## 10H-SiC (space group P3m1), +1% uniaxial strain along [0001]
r2SCAN results
calculated electronic band gap: 2.33 eV
experimental value: unstrained SiC (2H): band gap 3.33 eV (low temperature)